DFT results

The Be–F complex (Be_Si–F_C) in 4H-SiC (4H polytype, charge 0, spin 1/2, on the hexagonal site of Si and the quasi-cubic site of C, about C1 symmetry, nucleus: Si with 3 C at 1.83 to 1.85 Å and 1 F at 1.85 Å, 3.45 Å from the atom with the most spin) was studied in PBEsol on HSE06 geometries (remark: this charge is never the stable one; the isotropic part lacks core polarization), where its isotropic ²⁹Si hyperfine coupling a equals -11.0 MHz and its axial ²⁹Si hyperfine coupling b (A∥ = a + 2b) equals -7.08 MHz.